{"compound": "t-Hf₀.₅Zr₀.₅O₂ (101) slab in vacuum (P42/nmc, 3 cation layers)", "system": "orientation given in the axes of a 3.6 × 3.6 × 5.2 Å cell, Hf planes alternating with Zr planes, 4 H₂O per surface, in-plane cell area 45 Å²", "method": "HSE06 on r²SCAN+rVV10 geometries", "remark": "not checked against measurements; the bare film is only metastable; it may have no barrier to the lower form; sensitive to the arrangement of H; only metastable", "shift in bulk-based ionization potential from the bare-slab value (averaged over both surfaces) [eV]": -1.78}
{"compound": "unsupported 6-cation-layer (010) slab cleaved from ferroelectric o-HfO₂ (Pca21)", "system": "polar axis [001], NH₃-covered surfaces (2 NH₃/26 Å² each)", "method": "HSE06 on r²SCAN+rVV10 geometries", "remark": "not checked against measurements; the bare film is only metastable; sensitive to the arrangement of H", "shift in bulk-based ionization potential from the bare-slab value (averaged over both surfaces) [eV]": -3.41}